First-principles data

At the r2SCAN meta-GGA level, ScRhPtSn (F-43m) shows an unscreened Drude plasma frequency ħω_p of 5.26 eV, a lowest volume plasmon energy E_p of 13.43 eV, a solar absorptance α_s (opaque) of 47 %, a visible light transmittance of a 10 nm film of 37 % and an average imaginary part of the interband relative permittivity (800–2500 nm) of 20.
According to r2SCAN meta-GGA, Cu8Ag (Immm) has an unscreened Drude plasma frequency ħω_p of 8.61 eV, a minimum unscreened plasma energy over polarizations of 8.29 eV, a localised surface plasmon Q factor (−ε_1/ε_2) for 633 nm light of 1.4, a solar absorptance α_s (opaque) of 19 %, a visible light transmittance of a 10 nm film of 41 % and a hyperbolic bandwidth of 0.00 eV.
According to r2SCAN meta-GGA, tetragonal AuBa2Pd (P4/mmm) has an unscreened Drude plasma frequency ħω_p of 4.31 eV, a lowest volume plasmon energy E_p of 1.15 eV, an extent of the optically clear region above the plasmon energy of 0.00 eV, a solar absorptance α_s (opaque) of 52 %, a visible light transmittance of a 10 nm film of 31 % and a hyperbolic bandwidth of 0.00 eV.
According to r2SCAN meta-GGA, monoclinic Ga2In4La3 (C2/m) has an unscreened Drude plasma frequency ħω_p of 3.09 eV, a minimum unscreened plasma energy over polarizations of 2.97 eV, a lowest volume plasmon energy E_p of 12.04 eV, a solar absorptance α_s (opaque) of 50 %, a visible light transmittance of a 10 nm film of 27 % and a hyperbolic bandwidth of 0.00 eV.
According to r2SCAN meta-GGA, hexagonal InIrMg2 (P63/mmc) has an unscreened Drude plasma frequency ħω_p of 5.22 eV, a minimum unscreened plasma energy over polarizations of 4.55 eV, a lowest volume plasmon energy E_p of 13.23 eV, a localised surface plasmon Q factor (−ε_1/ε_2) for 633 nm light of 0.11, a solar absorptance α_s (opaque) of 39 % and a visible light transmittance of a 10 nm film of 30 %.
At the r2SCAN meta-GGA level, orthorhombic CoGe2Sm (Cmcm) shows an unscreened Drude plasma frequency ħω_p of 4.51 eV, a minimum unscreened plasma energy over polarizations of 2.73 eV, a lowest volume plasmon energy E_p of 16.36 eV, a solar absorptance α_s (opaque) of 48 %, a visible light transmittance of a 10 nm film of 36 % and a hyperbolic bandwidth of 0.00 eV.
According to r2SCAN meta-GGA, LaMg2GaN (Cmcm) has an unscreened Drude plasma frequency ħω_p of 3.93 eV, a minimum unscreened plasma energy over polarizations of 0.90 eV, a lowest volume plasmon energy E_p of 13.03 eV, a solar absorptance α_s (opaque) of 48 %, a visible light transmittance of a 10 nm film of 34 % and a hyperbolic bandwidth of 0.58 eV.
According to r2SCAN meta-GGA, tetragonal Ge3InPt4Y2 (P-4m2) has an unscreened Drude plasma frequency ħω_p of 4.77 eV, a lowest volume plasmon energy E_p of 15.27 eV, a localised surface plasmon Q factor (−ε_1/ε_2) for 633 nm light of 0.12, a solar absorptance α_s (opaque) of 44 %, a visible light transmittance of a 10 nm film of 36 % and a hyperbolic bandwidth of 0.00 eV.
At the r2SCAN meta-GGA level, hexagonal Nb3Si3V2 (P63/mcm) shows an unscreened Drude plasma frequency ħω_p of 2.24 eV, a minimum unscreened plasma energy over polarizations of 1.92 eV, a lowest volume plasmon energy E_p of 20.64 eV, a solar absorptance α_s (opaque) of 43 %, a visible light transmittance of a 10 nm film of 22 % and a hyperbolic bandwidth of 0.00 eV.
At the r2SCAN meta-GGA level, tetragonal FeInTi2 (P4/mmm) shows an unscreened Drude plasma frequency ħω_p of 3.08 eV, a minimum unscreened plasma energy over polarizations of 2.25 eV, a lowest volume plasmon energy E_p of 14.04 eV, a solar absorptance α_s (opaque) of 46 %, a visible light transmittance of a 10 nm film of 22 % and a hyperbolic bandwidth of 0.00 eV.
At the r2SCAN meta-GGA level, Y3Os (Pnma) shows an unscreened Drude plasma frequency ħω_p of 1.99 eV, a lowest volume plasmon energy E_p of 12.72 eV, a solar absorptance α_s (opaque) of 45 %, a visible light transmittance of a 10 nm film of 23 %, a hyperbolic bandwidth of 0.00 eV and an average imaginary part of the interband relative permittivity (800–2500 nm) of 35.
According to r2SCAN meta-GGA, tetragonal MoSi2 has an unscreened Drude plasma frequency ħω_p of 2.31 eV, a minimum unscreened plasma energy over polarizations of 2.14 eV, an interband absorption onset energy of 0.78 eV, a solar absorptance α_s (opaque) of 56 %, a visible light transmittance of a 10 nm film of 26 % and a hyperbolic bandwidth of 0.00 eV.
According to r2SCAN meta-GGA, tetragonal Au2Be (I4/mmm) has an unscreened Drude plasma frequency ħω_p of 8.67 eV, a minimum unscreened plasma energy over polarizations of 8.57 eV, a lowest volume plasmon energy E_p of 13.70 eV, a localised surface plasmon Q factor (−ε_1/ε_2) for 633 nm light of 3.8, a solar absorptance α_s (opaque) of 17 % and a visible light transmittance of a 10 nm film of 46 %.
At the r2SCAN meta-GGA level, tetragonal FeNiP2Y (I-4m2) shows an unscreened Drude plasma frequency ħω_p of 4.16 eV, a minimum unscreened plasma energy over polarizations of 3.91 eV, a lowest volume plasmon energy E_p of 18.58 eV, a solar absorptance α_s (opaque) of 49 %, a visible light transmittance of a 10 nm film of 30 % and a hyperbolic bandwidth of 0.00 eV.
According to r2SCAN meta-GGA, Sc3CoNi2 (P4/mmm) has an unscreened Drude plasma frequency ħω_p of 5.46 eV, a minimum unscreened plasma energy over polarizations of 4.83 eV, a lowest volume plasmon energy E_p of 13.92 eV, a solar absorptance α_s (opaque) of 45 %, a visible light transmittance of a 10 nm film of 40 % and a hyperbolic bandwidth of 0.00 eV.
According to r2SCAN+rVV10, Y3Se2 (P-3m1) has an unscreened Drude plasma frequency ħω_p of 2.79 eV, a minimum unscreened plasma energy over polarizations of 2.43 eV, a lowest volume plasmon energy E_p of 15.54 eV, a localised surface plasmon Q factor (−ε_1/ε_2) for 633 nm light of 0.52, a solar absorptance α_s (opaque) of 47 % and a visible light transmittance of a 10 nm film of 50 %.